LDA predicts that polar orthorhombic (Pca21) ZrO₂ (clamped to the polar phase's (101) plane at 0% biaxial strain, in its own lowest orientation) (remark: not checked against measurements) has an energy above the polar Pca2_1 film of 0.0 meV per formula unit.
HSE06 on r2SCAN+rVV10 geometries gives polar Pca2₁ ZrO₂ with cation-site fractions of 6.25% Al and 6.25% Ta (clamped to the polar phase's (001) plane at 0% biaxial strain, in its own lowest orientation, one quasi-random Zr28Al2Ta2O64 cell) (remark: not checked against measurements) an energy above the polar Pca2_1 film of 0.0 meV per formula unit.
PBEsol gives polar Pca2₁ HfO₂ with cation-site fractions of 6.25% Al and 6.25% Ta (clamped to the polar phase's (001) plane at -2% biaxial strain, in its own lowest orientation, one quasi-random Hf28Al2Ta2O64 cell) (remark: not checked against measurements) an energy above the polar Pca2_1 film of -14.6 meV per formula unit.
HSE06 on r2SCAN+rVV10 geometries predicts that Ba-doped polar orthorhombic Hf₀.₅Zr₀.₅O₂ (Pca2₁) with Ba on 3.12% of cation sites and charge-compensating vacancies on 1.56% of O sites (clamped to the polar phase's (001) plane at +2% biaxial strain, in its own lowest orientation, one quasi-random Zr16Hf15BaO63 cell) (remark: not checked against measurements) has an energy above the polar Pca2_1 film of -14.0 meV per formula unit.
r2SCAN+rVV10 predicts that P21/c HfO₂ with 6.25% of the cations replaced by Nd, charge-balanced by O vacancies at 1.56% site concentration (clamped to the polar phase's (001) plane at 0% biaxial strain, in its own lowest orientation, one quasi-random Hf30Nd2O63 cell) (remark: not checked against measurements) has an energy above the polar Pca2_1 film of -16.2 meV per formula unit.
r2SCAN predicts that Sc-doped polar orthorhombic HfO₂ (Pca2₁) with Sc on 6.25% of cation sites and charge-compensating vacancies on 1.56% of O sites (clamped to the polar phase's (111) plane at -1% biaxial strain, in its own lowest orientation, one quasi-random Hf30Sc2O63 cell) (remark: not checked against measurements) has an energy above the polar Pca2_1 film of -0.7 meV per formula unit.
HSE06 on r2SCAN+rVV10 geometries gives Gd-doped polar orthorhombic Hf₀.₅Zr₀.₅O₂ (Pca2₁) with Gd on 12.5% of cation sites and charge-compensating vacancies on 3.12% of O sites (clamped to the polar phase's (111) plane at 0% biaxial strain, in its own lowest orientation, one quasi-random Hf14Zr14Gd4O62 cell) (remark: not checked against measurements) an energy above the polar Pca2_1 film of 0.0 meV per formula unit.
HSE06 on r2SCAN+rVV10 geometries predicts that P42/nmc tetragonal HfO₂, La on 12.5% of cation sites, compensating O vacancies on 3.12% of O sites (clamped to the polar phase's (111) plane at 0% biaxial strain, in its own lowest orientation, one quasi-random Hf28La4O62 cell) (remark: the same calculation in r2SCAN+rVV10 missed its lab check; the tetragonal cell is distorted, and is tetragonal only on average; nearer to cubic than to tetragonal) has an energy above the polar Pca2_1 film of -16.4 meV per formula unit.
LDA gives P21/c Hf₀.₅Zr₀.₅O₂ with 3.12% of the cations replaced by Sr, charge-balanced by O vacancies at 1.56% site concentration (clamped to the polar phase's (001) plane at -3% biaxial strain, in its own lowest orientation, one quasi-random Zr16Hf15SrO63 cell) (remark: not checked against measurements) an energy above the polar Pca2_1 film of -16.6 meV per formula unit.
HSE06 on r2SCAN+rVV10 geometries gives antiferroelectric orthorhombic (Pbca) HfO₂ doped with nitrogen at 3.12% of the anion sites and compensated by vacancies at 1.56% of the oxygen sites (clamped to the polar phase's (111) plane at 0% biaxial strain, in its own lowest orientation, Hf32O61N2 cell) (remark: not checked against measurements) an energy above the polar Pca2_1 film of -11.1 meV per formula unit.
LDA gives N-doped tetragonal (P42/nmc) ZrO₂ with N on 3.12% of anion sites and charge-compensating O vacancies on 1.56% of O sites (clamped to the polar phase's (111) plane at 0% biaxial strain, in its own lowest orientation, Zr32O61N2 cell) (remark: the same calculation in r2SCAN+rVV10 missed its lab check) an energy above the polar Pca2_1 film of -3.9 meV per formula unit.
r2SCAN+rVV10 gives the nonpolar orthorhombic Pbcn polymorph of HfO₂ at an In cation fraction of 6.25% and a compensating O-vacancy site fraction of 1.56% (clamped to the polar phase's (001) plane at 0% biaxial strain, in its own lowest orientation, one quasi-random Hf30In2O63 cell) (remark: not checked against measurements) an energy above the polar Pca2_1 film of 89.5 meV per formula unit.
LDA gives P21/c ZrO₂ with 6.25% of the cations replaced by Nd, charge-balanced by O vacancies at 1.56% site concentration (clamped to the polar phase's (001) plane at +2% biaxial strain, in its own lowest orientation, one quasi-random Zr30Nd2O63 cell) (remark: not checked against measurements) an energy above the polar Pca2_1 film of -46.6 meV per formula unit.
LDA predicts that the antipolar Pbca phase of ZrO₂ with La substituted on 6.25% of the cation sites and 1.56% of the O sites vacant for charge compensation (clamped to the polar phase's (001) plane at 0% biaxial strain, in its own lowest orientation, one quasi-random Zr30La2O63 cell) (remark: not checked against measurements) has an energy above the polar Pca2_1 film of -5.4 meV per formula unit.
HSE06 on r2SCAN+rVV10 geometries gives the antipolar Pbca phase of ZrO₂ with In substituted on 6.25% of the cation sites and 1.56% of the O sites vacant for charge compensation (clamped to the polar phase's (111) plane at -2% biaxial strain, in its own lowest orientation, one quasi-random Zr30In2O63 cell) (remark: not checked against measurements) an energy above the polar Pca2_1 film of -8.2 meV per formula unit.
r2SCAN+rVV10 predicts that the antipolar Pbca phase of Hf₀.₅Zr₀.₅O₂ with Mg substituted on 6.25% of the cation sites and 3.12% of the O sites vacant for charge compensation (clamped to the polar phase's (111) plane at -2% biaxial strain, in its own lowest orientation, one quasi-random Hf15Zr15Mg2O62 cell) (remark: not checked against measurements) has an energy above the polar Pca2_1 film of -17.1 meV per formula unit.